Simulation summary

crystal	space group	case	theory	remark	∫(ρ↑ − ρ↓) dV over the atom's Voronoi cell [electrons]
silicon-I	-	B_Si-Ga_Si complex, charge -1, spin 1/2, about C3v symmetry, nucleus: Si with 4 Si at 2.36 to 2.37 Å, 6.08 Å from the atom with the most spin, mean of 3 alike	DD-PBE0 on HSE06 geometries	probably depends on the cell's size	0.019
monoclinic hafnium oxide	P2₁/c	W_Hf, charge -2, spin 1, about C1 symmetry, nucleus: Hf with 7 O at 2.04 to 2.25 Å, 3.45 Å from the atom with the most spin	DD-PBE0 on HSE06 geometries	this charge is never the stable one	0.009
3C-SiC	F-43m	vacancy of C next to a vacancy of Si, 3C polytype, charge -1, spin 1/2, about Cs symmetry, nucleus: C with 4 Si at 1.88 to 1.91 Å, 2.94 Å from the atom with the most spin	r2SCAN on HSE06 geometries	-	0.032
α-quartz silica	-	As_Si-Fᵢ complex, charge +1, spin 1/2, about C1 symmetry, nucleus: Si with 4 O at 1.59 to 1.65 Å, 2.88 Å from the atom with the most spin	PBEsol on HSE06 geometries	-	0.003